1. cubic PtAl(110)/orthorhombic Ca2SnO4(101) junction: r2SCAN+rVV10 shortest distance across the interface 1.75 Å, interface dipole potential 1.74 eV
2. L21 Co2FeAl(100)/PbFCl-type NdSF(001) junction: r2SCAN+rVV10 shortest distance across the interface 2.29 Å, interface dipole potential -0.61 eV